{"compound": "selenium", "space_group": "P3121", "system": "-2.25% biaxial strain in the (0001) plane, other dimensions held", "method": "r2SCAN+D3(BJ)", "remark": "doubtful: it relaxed to a cell whose proportions differ from the given one's by over 8%", "energy difference ΔE with respect to the unstrained lattice [meV per atom]": 3.288, "average in-plane stress (tensile positive) [GPa]": -0.779}
{"compound": "InGa2N3", "space_group": "Cm", "system": "-3% uniaxial strain along [010], other dimensions held", "method": "PW91", "energy difference ΔE with respect to the unstrained lattice [meV per atom]": 10.21, "σ (uniaxial, tension positive) [GPa]": -8.404}
{"compound": "AlI3", "system": "sheet, +1% biaxial strain in its plane", "method": "PBE", "energy difference ΔE with respect to the unstrained lattice [meV per atom]": 1.003, "mean normal membrane stress (tension positive) [N/m]": 0.332}
{"compound": "Hg4Se3S", "space_group": "P-43m", "system": "+2.4% biaxial strain in the (001) plane, other dimensions held", "method": "PBE+D3(BJ)", "energy difference ΔE with respect to the unstrained lattice [meV per atom]": 9.939, "average in-plane stress (tensile positive) [GPa]": 2.188}
{"compound": "BiInGa2O6", "space_group": "R3", "system": "+3.6% shear strain between [1-100] and [0001]", "method": "PBEsol", "energy difference ΔE with respect to the unstrained lattice [meV per atom]": 2.637, "shear stress τ [GPa]": 1.912}
{"compound": "Sn6SiO8", "space_group": "P63mc", "system": "-2.4% biaxial strain in the (0001) plane", "method": "PBEsol", "energy difference ΔE with respect to the unstrained lattice [meV per atom]": 6.672, "average in-plane stress (tensile positive) [GPa]": -2.380}
{"compound": "Ba2ZrSnO6", "space_group": "P4/mmm", "system": "-2.4% biaxial strain in the (001) plane", "method": "LDA", "energy difference ΔE with respect to the unstrained lattice [meV per atom]": 20.39, "average in-plane stress (tensile positive) [GPa]": -10.16}
{"compound": "MnCoPd3Ni3", "space_group": "P-4m2", "system": "-2% uniaxial strain along [001]", "method": "SevenNet-l3i5 (machine-learned potential)", "energy difference ΔE with respect to the unstrained lattice [meV per atom]": 1.788, "σ (uniaxial, tension positive) [GPa]": -2.126}